DFT results

With r²SCAN, we obtain for MgRaGe in P4/nmm a real relative permittivity (n² − k²) at 633 nm of 13 and an Im(ε) at 633 nm of 23.
Calculations on Al₂Ag₂MgSr in P3̄m1 with r²SCAN yield a real relative permittivity (n² − k²) at 633 nm of -5.4 and an Im(ε) at 633 nm of 19.
With r2SCAN+rVV10, we obtain for Hg₃Fr₂Po₂ in C2/m a real relative permittivity (n² − k²) at 633 nm of 6.6 and an Im(ε) at 633 nm of 8.5.
With r2SCAN+rVV10, we obtain for SnS in Amm2 a real relative permittivity (n² − k²) at 633 nm of 22 and an Im(ε) at 633 nm of 12.
With r²SCAN, we obtain for Al₂ZnAgSc₄ in R3̄m a real relative permittivity (n² − k²) at 633 nm of -0.90 and an Im(ε) at 633 nm of 19.
With r²SCAN, we obtain for Ce₂Si₇ in Cmmm a real relative permittivity (n² − k²) at 633 nm of -6.3 and an Im(ε) at 633 nm of 38.
With r²SCAN, we obtain for GaPd₃Ba₄ in Pmm2 a real relative permittivity (n² − k²) at 633 nm of 0.24 and an Im(ε) at 633 nm of 11.
With r²SCAN, we obtain for Ca2Ir2ZnSn3 in Cm a real relative permittivity (n² − k²) at 633 nm of -0.23 and an Im(ε) at 633 nm of 12.
With r²SCAN, we obtain for TiMn4Al3 in P4/mmm a real relative permittivity (n² − k²) at 633 nm of 1.0 and an Im(ε) at 633 nm of 19.
Calculations on Sr3Mg2Ga4 in C2/m with r²SCAN yield a real relative permittivity (n² − k²) at 633 nm of 0.69 and an Im(ε) at 633 nm of 21.
Calculations on Ta4IrC2 in Cmcm with r²SCAN yield a real relative permittivity (n² − k²) at 633 nm of 2.1 and an Im(ε) at 633 nm of 21.
Calculations on Cu₈Ge₂Si in Immm with r²SCAN yield a real relative permittivity (n² − k²) at 633 nm of -4.5 and an Im(ε) at 633 nm of 8.1.
Calculations on InNbRh₂ in I4/mmm with r²SCAN yield a real relative permittivity (n² − k²) at 633 nm of 16 and an Im(ε) at 633 nm of 26.
Calculations on HoTl in Pm-3m with r²SCAN yield a real relative permittivity (n² − k²) at 633 nm of -5.4 and an Im(ε) at 633 nm of 26.
With r²SCAN, we obtain for Al₃Sr₃Ge₂ in Cmcm a real relative permittivity (n² − k²) at 633 nm of 6.4 and an Im(ε) at 633 nm of 16.
Calculations on InAuCa₂ in P4/mmm with r²SCAN yield a real relative permittivity (n² − k²) at 633 nm of -7.3 and an Im(ε) at 633 nm of 6.2.